First-principles data

Within transition-state theory on r²SCAN+rVV10, the reaction O-H* + Hf(NMe2)4 → O-Hf(NMe2)3* + HNMe2 (Hf(NMe2)4 = tetrakis(dimethylamido)hafnium) at a full inhibitor layer of 2,2,6,6-tetramethyl-3,5-heptanedione (enol) (bound by Hthd + OH* → C11H19O2* + H2O; 1.4 per nm²) on non-crystalline SiO₂ with 4.1 surface OH groups per square nanometer (1.45 nm² cell, gas at 10 Pa) (remark: not checked against measurements; from a constrained structure, not a true saddle; one patch of a glass that a learned potential made; the reference layer relaxed to a lower form; the slab has a lower form; with estimated vibrations) is found to have a log10(r_net / s⁻¹) per site at 150 °C, competing reactions neglected of -10.3, a log10(r_net / s⁻¹) per site at 250 °C, competing reactions neglected of -9.4 and a log10(r_net / s⁻¹) per site at 350 °C, competing reactions neglected of -8.7. Within B3LYP-D4/C-PCM with 12 explicit outer waters, aqueous-phase [Al(H₂NSO₃)(H₂O)₅]2+ (octahedral, singlet, ligand bound by 1 sulfuryl O; ligand, in any protonation state: sulfamate) is found to have a mean bond length from Al to the ligand's sulfuryl O of 1.917 Å, an average Al–O_w bond distance of 1.903 Å, a hydrogen-bond number N_HB (donor: solute, acceptor: outer waters) of 9 and a hydrogen-bond number N_HB (donor: outer waters, acceptor: solute) of 1. Within LAK on r²SCAN geometries, an O atom (bonded to 3 Ga; 3.88 Å from the defect) at interstitial H (charge -1; as H on metal; nearest metals Ga at 1.6 Å, Ga at 2.5 Å, Ga at 2.6 Å, Ga at 2.8 Å and Ga at 3.7 Å) in amorphous Ga2O3 (remark: such values missed their lab check; a learned potential made the glass; usually not the lowest form at this charge; includes a lasting rearrangement of the glass) is found to have a ¹⁷O quadrupole coupling constant (C_Q) of 5.85 MHz. Within HSE06+rVV10 on r²SCAN+rVV10 geometries, one sodium atom on an unsupported hexagonal BN monolayer with a 21.8° tilt boundary of five- and seven-membered rings, with B-B bonds (remark: the same calculation in r2SCAN+rVV10 missed its lab check) is found to have an E_bind at the most favourable binding site, free-atom reference, positive when bound of 0.28 eV, a relative energy of the permeation transition state (reference: isolated atom) of 5.84 eV, an energy of the lowest-energy site referenced to the adatom on the pristine sheet of -0.14 eV and a transition-state energy for passing through the sheet, relative to an adatom on the pristine sheet of 5.97 eV. the previously adsorbate-free (110) face of InP loaded with 8.2 HF per square nanometer (1.47 nm² cell) was studied in HSE06//r²SCAN+rVV10 (remark: a rebuilt layer, which a real surface needn't reach; r2SCAN+rVV10 missed its lab check on level shifts), where its ΔE_vac vs. the unmodified surface (referenced to the potential deep in the slab) equals 0.35 eV. Within rev-vdW-DF2, the reaction Ti(NH2)CpCl2* + H* → Ti(NH2)CpCl* + HCl* on N/Ti-terminated TiN(100) (remark: this method missed its lab check; only an estimate, as no saddle converged; a reactant or product has no intact minimum) is found to have an activation barrier from reactants adsorbed at infinite separation of 2.64 eV. a Ga dangling bond back-bonded to three N atoms near the Al₂SiO₅/GaN(0001) interface (0.8 Å into the GaN from interface 1, the Ga face, (0001), of GaN against Al2SiO5) was studied in HISS (remark: one site in one model; the same calculation in HSE06 failed its lab check on Si and SiC), where its defect transition level (+1/0) above E_V of GaN equals 3.40 eV. the F-43m phase of InAs with Ga-for-In substitution at 6.25% of the In positions (doping level 1.1×10²¹ cm⁻³) (periodic array of neutral dopants, at the undoped r2SCAN+rVV10 lattice, site symmetry -43m) was studied in r2SCAN meta-GGA (remark: not checked against measurements), where its average distance from Ga to its nearest neighbors equals 2.492 Å, its displacement of the Ga atom from its ideal lattice site equals 0.00 Å and its average nearest-neighbor distance of the replaced atom in the undoped crystal equals 2.634 Å. the gas-phase dissociation GaMe2(GeH3)⁺ → GaMe2 + GeH3⁺ was studied in ωB97M-V//ωB97X-D3(BJ) (remark: not checked against measurements), where its ΔE_diss(0 K) equals 2.62 eV. the gas-phase dissociation CF3CF=CHF⁻ → CF3CCHF + F⁻ (parent molecule: (Z)-1,2,3,3,3-pentafluoropropene) was studied in ωB97M-V//ωB97X-D3(BJ) (remark: not checked against measurements; the ion is twisted about the double bond; the ion is at best metastable), where its ΔE_diss(0 K) equals 1.89 eV. the gas-phase reaction Co(CO)3(NO) → Co(CO)2(NO) + CO was studied in PBE0-D3(BJ) (remark: this method missed its lab check; the functionals disagree widely), where its bond dissociation enthalpy at 298 K equals 143.3 kJ/mol and its entropy of reaction at 298 K and 1 bar equals 167 J/(mol K). Si substituting for Ni at the coincidence interface of Si-terminated NiSi2(111) with Si-terminated 3C-SiC(111) (one antisite atom per 1.13 nm², matched at 9:13 surface cells, rotated by 13.9°, SiC strained by 2.9% and 2.9%) was studied in RPBE (remark: not checked against measurements; an idealized interface, with no sites tried inside the SiC), where its ΔE_seg for the lowest-energy segregation site, bulk NiSi₂ substitutional reference (negative = attractive) equals -0.28 eV. An ordered monolayer of the alcohol C10H5F17O (R-OH → RO* + H*, R = 1H,1H,2H,2H-perfluorodecyl, H* on a surface anion) on bare α-Al2O3(0001) (2.04 molecules per nm², 2 per cell) was studied in rev-vdW-DF2 (remark: a surface atom has sunk, which raises the work function, and another form may be as low), where its no. of gauche bonds in tails equals 2 per cell, its avg. no. of bonds to substrate equals 2 per molecule, its average O–Al bond length (molecule–surface) equals 1.75 Å and its average F–Al bond length (molecule–surface) equals 1.94 Å. A gain peak (mostly the N-C stretch of CH3 bonded to N; the higher in wavenumber of 2 such) in the infrared difference spectrum (after less before, reacting groups only, field normal to the surface, 20 cm-1 line width) of the step O-H* + Hf(NEtMe)4 → O-Hf(NEtMe)3* + HNEtMe on (2×1)-reconstructed Ge(100) surface with each dimer capped by one OH and one H and all OH on the same side of the row (1.3 nm² cell) was studied in r²SCAN+rVV10 (remark: not checked against measurements; this method's intensities are noisy on Si and Ge, and weak ones by twofold or more; the product may have lower forms), where its gain in integrated IR intensity per cell, taken as that of one line of matching height equals 23 km/mol. polar orthorhombic (Pca21) Hf0.5Zr0.5O2 with La on 12.5% of the cation sites and Ta on 12.5% of the cation sites (stress-free, one quasi-random Hf12Zr12La4Ta4O64 cell, uniform polarization reversal with the polar and spacer layers swapping roles) was studied in DFT-LDA (remark: the same calculation in r2SCAN+rVV10 missed its lab check; the polar phase is strongly distorted; the saddle didn't fully converge; real films switch at far lower fields), where its intrinsic coercive field from max. dE/dP along the path, forward switching equals 6.1 MV/cm and its intrinsic coercive field from the maximum slope of the switching path, backward equals 9.9 MV/cm. The reaction O-[C5H13O2Si]* + HfCp2Me2 → O-Hf(C5H5)2Me* + [C5H13O2Si]Me* (HfCp2Me2 = bis(cyclopentadienyl)dimethylhafnium) at a full inhibitor layer of trimethoxy(propyl)silane (bound by Si(nPr)(OMe)3 + H* → SiC5H13O2* + CH4O; 2.5 per nm²), less one molecule per cell, on amorphous HfO2 with 6.7 OH per nm² (1.19 nm² cell) was studied in ωB97M-V//r²SCAN+rVV10 (remark: not checked against measurements; one patch of a glass that a learned potential made), where its E(adsorbed products) − E(separated reactants) equals -0.48 eV. Within r2SCAN meta-GGA, hydrogen interstitial defect in a-In-Ga-O, In/Ga = 1/1 (180-atom sample no. 2) (remark: a learned potential made the glass; not checked against measurements) is found to have a site-averaged energy over all O sites above the lowest-energy form found, q = +1 of 0.85 eV and an energy standard deviation across all O sites, charge +1 of 0.40 eV. Within r²SCAN on r²SCAN+rVV10 geometries, a C atom (in C8H10O2Ru; bonded to 3 C and Ru; one of 2 alike) of the adsorbed product of the step Ru(dmbd)(CO)3 → Ru(dmbd)(CO)2* + CO* (dmbd = 2,3-dimethylbutadiene) on bare Pt(111) (coverage 0.94 per nm²) (remark: the program warned about the relaxation's electronic state; the product may have lower forms) is found to have a ground-state partial charge on C from Bader analysis of -0.12 e and an initial-state C 1s CLS range over like atoms (max − min) of 0.09 eV. ZrO₂ (Pca2₁) (clamped to the polar phase's (001) plane at +3% biaxial strain, in its own lowest orientation) was studied in HSE06 on r²SCAN+rVV10 geometries (remark: not checked against measurements), where its ΔE relative to the polar Pca2_1 film equals -21.3 meV per formula unit. the reaction SiHCl2* → SiCl2* + H* on Mo/Si-terminated tetragonal MoSi2(110) was studied in RPBE//rev-vdW-DF2, where its E_a from the adsorbed reactant equals 0.10 eV. An O atom (neighbours Ga at 1.86 Å (which has 3 O), Ga at 1.89 Å (4 O), In at 2.20 Å (6 O); 3.07 Å from the defect) at an O vacancy (charge +1; the missing O was bonded to 4 Ga; nearest metals Ga at 1.9 Å, Ga at 2.3 Å, Ga at 2.3 Å, Ga at 2.4 Å and Ga at 3.2 Å) in amorphous indium-gallium oxide (1:2 In:Ga) was studied in HSE06 on r²SCAN geometries (remark: a learned potential made the glass; this form is never the stable one in HSE06), where its site-projected s spin magnetisation (PAW sphere) equals 0.004 electrons and its spin-up minus spin-down p occupancy of the atom's PAW sphere equals 0.059 electrons. Within RPBE on rescaled rev-vdW-DF2 geometries, subsurface H_i beneath Co/Si-terminated CoSi(100) (1.3 H atoms/nm², most stable site up to 2.15 Å deep) (remark: the same calculation in rev-vdW-DF2 missed its lab check on pure metals) is found to have an energy with respect to surface-adsorbed H of 0.85 eV. gaseous GeH2Ph (name: dihydrido(phenyl)germanium) was studied in binary-encounter-Bethe (BEB) theory on Hartree-Fock orbitals with an ωB97M-V threshold (remark: not checked against measurements), where its total ionisation cross section σ_ion for 8 eV electrons equals 0.0860 Å², its total ionisation cross section σ_ion for 10 eV electrons equals 0.498 Å², its total ionisation cross section σ_ion for 12 eV electrons equals 1.41 Å², its total ionisation cross section σ_ion for 15 eV electrons equals 3.29 Å², its total ionisation cross section σ_ion for 20 eV electrons equals 6.79 Å² and its total ionisation cross section σ_ion for 30 eV electrons equals 11.9 Å². Within HSE06-D3(BJ)//r²SCAN+rVV10, the etch step (*O)(*Si)(*SiH)SiF + HF(g) + H2O(g) → (*O)(*SiH)SiF2 + *SiH + H2O(g) (HF breaking the Si-Si back bond, with H2O as the proton's relay; O inserted in one of its back bonds) on (100) silicon with a 2×1 dimer reconstruction and every dimer atom singly H-terminated (1.18 nm² cell) (remark: not checked against measurements) is found to have an energy change on co-adsorbing the two unreacted molecules (negative means bound) of -0.83 eV, a ΔE (separated reactants → separated products) of -1.31 eV, an energy of the adsorbed products relative to the separated reactants of -1.61 eV and a desorption energy E_des of the volatile product of 0.30 eV. Decohesion between adjacent (311) planes in Cu (space group Fm3̄m) (cut between atomic planes 1.08 Å apart) was studied in r2SCAN meta-GGA, where its broken-bond density equals 66.1 per nm² and its elastic stiffness C′_33 (x′_3 along the plane normal) equals 241 GPa. The H interstitial in ruthenium silicide RuSi (space group Pm3̄m) (most stable site, H next to 2 Ru and 2 Si) was studied in r2SCAN meta-GGA, where its energy quantum of the softest of the three localised hydrogen vibrations with the host held fixed equals 98 meV, its H LVM energy (middle of 3 modes, fixed host) equals 135 meV and its energy of the highest of the three local vibrational modes of H in a frozen host lattice equals 220 meV. An ordered monolayer of the sulfonic acid C18H38O3S (R-SO3H → RSO3* + ½ H2, R = octadecyl) on bare Ru(0001) (4.54 molecules per nm², 2 per cell) was studied in rev-vdW-DF2 (remark: this kind of calculation missed its lab check; such changes were mostly too negative), where its work-function modification Δϕ due to the coating equals -3.02 eV. Within r²SCAN+rVV10, the reaction Si-C + H2O → Si-OH + H-C of one molecule with one Si-C bond in organosilicate glass (SiCOH) with CH2 as a quarter of its bridges (modelled as Si32C16O48H32) (at one 1.87 Å bond picked as typical, with the attacked Si bonded to 2 O and 2 C, and the leaving C to 2 H and 2 Si at angles of 108°, 108° and 120° to the bond) (remark: the glass is a bond-switching model) is found to have a ΔZPE of the pre-reaction complex (vs. free molecule + bare glass) of 0.07 eV, a ZPE correction to the TS energy (relative to the gas-phase molecule and the empty glass) of -0.04 eV and a ZPE correction to ΔE_rxn (relative to the separated gas molecule and glass) of 0.14 eV. e + SiH(C2H3) → SiH⁻ + C₂H₃ (dissociative attachment, gas phase) was studied in ωB97M-V//ωB97X-D3(BJ) (remark: not checked against measurements), where its minimum energy thermochemically required for the reaction at 0 K equals 2.54 eV. Within r²SCAN+rVV10//rev-vdW-DF2, the adsorbed CH₃N species on the N-terminated (101̄1) facet of ε-phase TaN (remark: the same calculation in rev-vdW-DF2 missed its lab check) is found to have a formation energy referenced to gas-phase CH₄, NH₃ and H₂ of -0.75 eV. Within r²SCAN + T-matrix and Boltzmann transport, F on the As site in zinc blende AlAs (space group F4̄3m) (neutral, F relaxed off the site, like an interstitial beside a vacancy, 1e20 defects/cm³) (remark: this method missed its lab check) is found to have a mean phonon-defect scattering rate at 0.5 THz (mass perturbation only) of 0.0085 ns⁻¹, a mean phonon-defect scattering rate at 1 THz (mass perturbation only) of 0.14 ns⁻¹, a mean phonon-defect scattering rate at 1.5 THz (mass perturbation only) of 0.73 ns⁻¹, a mean phonon-defect scattering rate at 2 THz (mass perturbation only) of 2.5 ns⁻¹, a mean phonon-defect scattering rate at 3 THz (mass perturbation only) of 18 ns⁻¹ and a mean phonon-defect scattering rate at 4 THz (mass perturbation only) of 55 ns⁻¹. an α-In₂Se₃-type Ga₂S₃ monolayer (in a form with sixfold metals and the middle anion centred (AbCaB), on the polar form's lattice) was studied in r2SCAN meta-GGA (remark: not checked against measurements), where its energy relative to the polar phase equals 489.74 meV per 5-atom cell.